DFT (r2SCAN) run on orthorhombic ScNiRhPd (space group Pmmm, #47) finished: reflectance dip wavelength = 700 nm, reflectance R(λ_dip) = 50 %
DFT (r2SCAN) run on monoclinic Mg3PtIn (space group C2/m, #12) finished: average volume per atom = 20 Å3/atom
r2SCAN+U run on triclinic Sr3Ga8Ti3O20 (space group P-1, #2) finished: Ga 4s PDOS per atom integrated over occupied states = 0.5, DOS-weighted average of E − E_VBM over occupied Ga 4s states = -8.23 eV, Ga 4p PDOS per atom integrated over occupied states = 0.8, DOS-weighted average of E − E_VBM over occupied Ga 4p states = -6.00 eV, Ti 3d PDOS per atom integrated over occupied states = 2.0, DOS-weighted average of E − E_VBM over occupied Ti 3d states = -4.30 eV
r2SCAN+U run on monoclinic Cu2Zn(PO4)(OH)3·2H2O (space group P21/c, #14) finished: Cu 3d PDOS per atom integrated over occupied states = 9.2, DOS-weighted average of E − E_VBM over occupied Cu 3d states = -3.00 eV, Zn 3d PDOS per atom integrated over occupied states = 9.9, DOS-weighted average of E − E_VBM over occupied Zn 3d states = -4.23 eV, H 1s PDOS per atom integrated over occupied states = 0.3, DOS-weighted average of E − E_VBM over occupied H 1s states = -6.69 eV